DFT results

O vacancy near the interface of SiO2 on Si3N4 (model 2), 3.2 Å deep in the a-SiO2 layer measured from interface 1, bonded to 2 Si by TASK (remark: one site in one model; the same calculation in HSE06 missed its lab check) => U_eff (q = +1) -1.38 eV, U_eff (q = 0) 5.08 eV
near-interface V_O in a ZrO2/SiO2/Si(001) heterostructure, interface 3, second contact of SiO2 with ZrO2, 2.3 Å into a-SiO2, site coordinated by 2 Si by r2SCAN meta-GGA (remark: one site in one model; includes a wider rearrangement of the stack; not converged with the cell's size; the same calculation in HSE06 missed its lab check) => U_eff (q = +1) -1.66 eV